compound	symmetry	system	functional	volume per atom [Å^3/atom]
rhombohedral LaZnPO	R3̄m	-1.5% uniaxial strain along [11-20]	GGA-PBEsol	17.8
tetragonal CaPtAu₂	P4/mmm	-	HSE06 hybrid DFT	18.3